Calculated properties

Within DFT-r2SCAN, intermetallic Fe2MoAl (Fm-3m) is found to have a TDDFT absorption depth at 30.4 nm of 10.9 nm, a TDDFT absorption depth at 58.4 nm of 9.9 nm, a TDDFT reflectance at 30.4 nm of 1.3 % and a TDDFT reflectance at 58.4 nm of 17.2 %.

Al5Se8 (aluminum selenide) (F-43m) was studied in DFT-r2SCAN, where its TDDFT absorption depth at 30.4 nm equals 306.5 nm, its TDDFT absorption depth at 58.4 nm equals 27.1 nm, its TDDFT reflectance at 30.4 nm equals 0.23 % and its TDDFT reflectance at 58.4 nm equals 7.3 %.

double perovskite LiLa2RuO6 was studied in DFT-r2SCAN, where its TDDFT absorption depth at 30.4 nm equals 18.2 nm, its TDDFT absorption depth at 58.4 nm equals 7.3 nm, its TDDFT reflectance at 30.4 nm equals 1.83 % and its TDDFT reflectance at 58.4 nm equals 8.5 %.

Within DFT-r2SCAN, NiV4S8 (nickel vanadium sulfide) (C2/m) is found to have a TDDFT absorption depth at 30.4 nm of 64.6 nm, a TDDFT absorption depth at 58.4 nm of 9.2 nm, a TDDFT reflectance at 30.4 nm of 0.16 % and a TDDFT reflectance at 58.4 nm of 27.8 %.

Within DFT-r2SCAN, CsCl-type GdAl is found to have a TDDFT absorption depth at 30.4 nm of 24.3 nm, a TDDFT absorption depth at 58.4 nm of 37.1 nm, a TDDFT reflectance at 30.4 nm of 0.77 % and a TDDFT reflectance at 58.4 nm of 0.40 %.